DFT results

Within rev-vdW-DF2//r²SCAN+rVV10, SiCl4 adsorbed on 4H-SiC(0001), with one OH on each top Si atom (coverage 1.02 per nm², intact) (remark: not checked against measurements; an idealized termination) is found to have an adsorption energy (negative if bound) of -0.32 eV.
An O atom (bonded to 2 In and 2 Zn at 1.93 to 2.20 Å) in In-Ga-Zn oxide (amorphous, 5:1:3 metal atomic ratio) (undefected host, quenched structure no. 2) was studied in DFT-r2SCAN (remark: such values missed their lab check; a learned potential made the glass), where its quadrupole coupling C_Q of ¹⁷O equals -3.56 MHz and its field-gradient asymmetry η equals 0.89.
The reaction O-[C4H12NSi]* + HfCl4 → O-HfCl3* + [C4H12NSi]Cl at a full inhibitor layer of bis(dimethylamino)dimethylsilane (bound by SiMe2(NMe2)2 + H* → SiC4H12N* + C2H7N; 1.8 per nm²), less one molecule per cell, on OH-terminated amorphous Al2O3 (7.2 OH nm⁻²) (A = 1.11 nm², P = 10 Pa) was studied in transition-state theory on optB88-vdW//r²SCAN+rVV10 (remark: not checked against measurements; an unconfirmed saddle; one patch of a glass that a learned potential made; the slab has a lower form; with estimated vibrations), where its log10 of the rate constant of the reaction from the adsorbed state in s⁻¹ (250 °C) equals -10.7.
An O atom (bonded to 2 Ga and 1 Zn at 1.85 to 2.04 Å) (the higher in coupling of 2 such) in In-Ga-Zn oxide (amorphous, 1:3:2 metal atomic ratio) (undefected host, quenched structure no. 7) was studied in r²SCAN with semicore states (remark: such values missed their lab check; a learned potential made the glass), where its quadrupole coupling C_Q of ¹⁷O equals 4.28 MHz.